First-principles data

We ran PET-OMAD-S (machine-learned potential) on Hf10PdPt in C2/m and found that its G_Hill is 40.12 GPa, its Hill Young's modulus E_H is 107.2 GPa, its Poisson's ratio ν_H in the Hill approximation is 0.337, its aggregate compressional wave velocity V_P is 3.377 km s⁻¹, its transverse sound velocity v_t of the polycrystalline aggregate is 1.676 km s⁻¹ and its Debye temperature from elastic constants is 205.6 K.
When Co3Cu3Sn2 in Pmmm (uniaxial strain ε = -1% along [010]) is calculated with MACE-MPA-0 (machine-learned potential), the E_strained − E_unstrained is 0.312 meV atom⁻¹ and the uniaxial stress σ (positive in tension) is -0.749 GPa.
We ran MACE-MPA-0 (machine-learned potential) on Hf3AuCu2Zn3 in P-62m (remark: doubtful: it relaxed to a cell whose proportions differ from the given one's by over 8%) and found that its bulk modulus K is 123 GPa.
We ran PET-MAD-S 1.6+D3(BJ) (machine-learned potential) on CaAgTeI in R-3m and found that its cell volume per atom is 32 Å³ per atom.